Within r2SCAN meta-GGA, K₂Ca₂(CO₃)₃ (space group R3, #146) is found to have a mean electron effective mass of 0.74 m_e.

KLiWBr6 (space group P-31c) was studied in r2SCAN+U+rVV10, where its mean electron effective mass equals 2.10 m_e.